DFT results

crystal; space group; system; functional; remark; result
Al2CuLiSe4; Pc, no. 7; (010) facet; r2SCAN+rVV10; -; "electron affinity (semilocal DFT) 3.44 eV; semilocal ionization energy 5.75 eV"
Ba6Si2O; P21/c; -; HSE06 with spin-orbit coupling; -; "difference between the direct and fundamental band gaps (HSE06+SOC) 0.00 eV; HSE06 band gap reduction due to spin-orbit coupling 0.00 eV"
Hf6ON2; P-31m, no. 162; (11-21) facet; r2SCAN; -; γ_surf 1.80 J m⁻²
ordered GaSb0.5As0.5; Pna21, no. 33; (100) facet; the study of adsorption in HSE06+D4 (starting from r2SCAN+rVV10's structures); -; "energy change on oxygen adsorption using the HSE06 hybrid functional with Grimme's D4 dispersion 1.07 eV; energy change on sulfur adsorption using the HSE06 hybrid functional with Grimme's D4 dispersion -0.26 eV; E_ads(O) − E_ads(S) (HSE06+D4) 1.33 eV"
AuCu16La15O48; Cm, no. 8; -; r2SCAN+U; -; net spin moment 0.00 Bohr magnetons per atom
Na23AgSi12O36; P1; -; HSE06; -; volume 12.9 Å³/atom
CdHgK4Te2; R-3m, no. 166; (0001) facet; r2SCAN+rVV10; -; γ_surf 0.27 J m⁻²
Heusler Ru2HfSn; Fm-3m; (100) surface; r2SCAN+rVV10; -; electron work function 3.57 eV
WAs2S2; Pc, no. 7; -; r2SCAN+rVV10; -; "mass density 6.32 g cm⁻³; energy above the convex hull of competing phases 19 meV atom⁻¹; cohesive energy of the solid 4.66 eV/atom"
La5Ni2PtGa2Si3BrF; P3m1; -; r2SCAN+rVV10; -; E_f -1.30 eV/atom
Sn14RhMg8BiO40; Pm, no. 6; (120) facet; r2SCAN; may be polar; γ_surf 0.91 J m⁻²
AlZn2CuS4; P-42m, no. 111; -; HSE06; -; calculated band-gap energy 2.79 eV
Ir2NiCsTe6; P-31m, no. 162; -; r2SCAN+rVV10; -; "modulus of rigidity (G) 10 GPa; elastic modulus (E) 27 GPa"
Li8MgNi; P4/nmm; -; r2SCAN; -; E_f 0.01 eV/atom
Sr3Ge7Si5O27; P1, no. 1; -; HSE06; -; E_f -2.32 eV/atom
Mo5Mg3Li2N10; R3m, no. 160; (0001) facet; the study of adsorption in HSE06 (starting from r2SCAN's structures); on one of two sides that nearly tie; "HSE06 ΔE_ads(H) -1.70 eV; HSE06 ΔE_ads(Cl) -0.02 eV; E_ads(H) − E_ads(Cl) (HSE06) -1.69 eV"